First-principles data

K2LaNpS4 (space group P2/m)
functional: HSE06 hybrid DFT
calculated least direct gap: 1.95 eV

EuGe (space group No. 63)
functional: r2SCAN meta-GGA
plasma frequency: 2.44 eV
rms Fermi velocity: 2.91 ×10⁵ m/s
resistivity times mean free path: 27.4 ×10⁻¹⁶ Ω m²
lowest plasma frequency: 1.80 eV
highest plasma frequency: 2.94 eV
resistivity times mean free path along best axis: 18.8 ×10⁻¹⁶ Ω m²

LaYCo2Ge2C (space group No. 8)
functional: HSE06 hybrid DFT
calculated band gap: 0.00 eV

Ca5ScIn6 (space group No. 71)
functional: r2SCAN meta-GGA
states at the Fermi level: 0.45 per eV per atom

Pd3Ag7 (space group No. 12)
functional: r2SCAN meta-GGA
states at the Fermi level per eV per atom of its element (Pd 4d): 0.20
states at the Fermi level per eV per atom of its element (Ag 4d): 0.046

C7H8N2O2 (space group No. 2)
functional: r2SCAN+rVV10
electrons per atom (filled shells, N 2p): 3.5
band centre from the valence band top (filled shells, N 2p): -5.66 eV

TlCu2ICl2 (space group No. 11)
functional: r2SCAN+rVV10
nearest neighbours (Cu–Cl): 2.35 Å
nearest neighbours (Cu–I): 2.64 Å
nearest neighbours (Tl–Cl): 3.07 Å

Y2Fe3 (space group Cmce)
functional: r2SCAN meta-GGA
elastic constant (C44): 36.3 GPa
elastic constant (C55): 49.3 GPa
elastic constant (C66): 24.5 GPa

ordered CaMg0.5Zn3.5 (space group No. 115)
functional: r2SCAN meta-GGA
unscreened plasma energy of free electrons: 6.76 eV
least unscreened plasma energy over polarisations: 6.32 eV
lowest plasmon: 11.28 eV
plasmonic quality −ε1/ε2 at 633 nm: 2.0
sunlight absorbed by an opaque piece: 22 %
daylight through a 10 nm film: 40 %

CaMnIn4O8 (space group No. 160)
functional: r2SCAN+U
bulk modulus: 142 GPa

AuSbSe3 (space group No. 12)
functional: r2SCAN+rVV10
mean electron effective mass: 0.66 m_e

Cs3VO2(SO4)2 (space group No. 13)
functional: r2SCAN meta-GGA
formation energy: -2.07 eV/atom

Fr2TlCoF6 (space group No. 71)
functional: HSE06 hybrid DFT
sizes of the largest moments within atomic spheres (Co): 3.20 μB
sizes of the largest moments within atomic spheres (F): 0.10 μB

BaTaTeO6 (space group P-31c)
functional: r2SCAN meta-GGA
remark: metallic, and in good metals electrons carry most of the heat
bulk over shear modulus: 3.18
longitudinal sound speed: 4.46 km/s
transverse sound speed: 2.10 km/s
mean sound speed: 2.36 km/s
Debye temperature: 278 K
minimum lattice thermal conductivity: 0.75 W/(m K)

Ca3Rh2In3 (space group No. 189)
functional: r2SCAN meta-GGA
states at the Fermi level: 0.57 per eV per atom

LaNiSb2 (space group No. 139)
functional: r2SCAN meta-GGA
volume: 24.7 Å³/atom

Cs3LaPm2Te6 (space group No. 12)
functional: r2SCAN+rVV10
distance to the next valence band: 0.00 eV

ScZr3O (space group No. 221)
functional: r2SCAN meta-GGA
colour CIELAB (L*): 84
colour CIELAB (a*): -4
colour CIELAB (b*): 8
colour CIELAB (C*): 9

Y5AsS4 (space group No. 71)
functional: r2SCAN meta-GGA
absorption of a small sphere in water (400 to 700 nm): 45 μm²/μm³
absorption of a small sphere in water (700 to 1350 nm): 5.1 μm²/μm³

Sc2Ni2Rh4B (space group No. 139)
functional: r2SCAN meta-GGA
field gradient Vzz (Sc): -0.75 ×10²¹ V/m²
field gradient's asymmetry (Sc): 0.00
quadrupole coupling size (Sc): 4.01 MHz
highest NQR line (Sc): 0.860 MHz
field gradient Vzz (Ni): 0.58 ×10²¹ V/m²
field gradient's asymmetry (Ni): 0.00

ZrV2Pd8 (space group No. 12)
functional: r2SCAN meta-GGA
volume: 15.2 Å³/atom

LiUBrF4 (space group No. 12)
functional: r2SCAN+U
electron mass (along c): 38 m_e

Zr3Rh4Si4 (space group No. 71)
functional: r2SCAN meta-GGA
interband ε2 (0.5 eV): 39
interband ε2 (0.75 eV): 23
interband ε2 (1 eV): 19
interband ε2 (1.25 eV): 24
interband ε2 (1.5 eV): 29
interband ε2 (2 eV): 22

Sc6Sn2O (space group No. 225)
functional: r2SCAN meta-GGA
sizes of spin moments (with spin-orbit coupling, Sc): 0.35 μB
net spin moment (with spin-orbit coupling): 4.62 μB per formula unit

Sc4Ru3Pt (space group No. 166)
functional: r2SCAN meta-GGA
absorption of a small sphere in water (400 to 700 nm): 16 μm²/μm³
absorption of a small sphere in water (700 to 1350 nm): 7.6 μm²/μm³

RbSrF3 (space group P4/mbm)
functional: r2SCAN with spin–orbit coupling
r2SCAN gap with the coupling: 6.81 eV

Th3Ga2 (space group No. 127)
functional: r2SCAN meta-GGA
net magnetic moment: 0.25 μB/atom

Sc6Co5Pd (space group No. 65)
functional: r2SCAN meta-GGA
plasma frequency: 4.37 eV
rms Fermi velocity: 5.69 ×10⁵ m/s
resistivity times mean free path: 15.4 ×10⁻¹⁶ Ω m²
lowest plasma frequency: 4.28 eV
highest plasma frequency: 4.47 eV
resistivity times mean free path along best axis: 14.7 ×10⁻¹⁶ Ω m²

ZrRuAs (space group No. 62)
functional: r2SCAN meta-GGA
interband ε2 (3 eV): 16
interband ε2 (5 eV): 10

Y2CuGa3 (space group Pmm2)
functional: r2SCAN meta-GGA
absorption of a small sphere in water (400 to 700 nm): 20 μm²/μm³
absorption of a small sphere in water (700 to 1350 nm): 6.3 μm²/μm³

Y3Zn3Ge2 (space group No. 63)
functional: r2SCAN meta-GGA
unscreened plasma energy of free electrons: 2.79 eV
least unscreened plasma energy over polarisations: 2.21 eV
lowest plasmon: 14.24 eV
sunlight absorbed by an opaque piece: 50 %
daylight through a 10 nm film: 29 %
width of hyperbolic range: 0.00 eV

Ra2YbMoO6 (space group R-3m)
functional: r2SCAN+U
site moments (Yb): 0.74 μB
site moments (Mo): -0.47 μB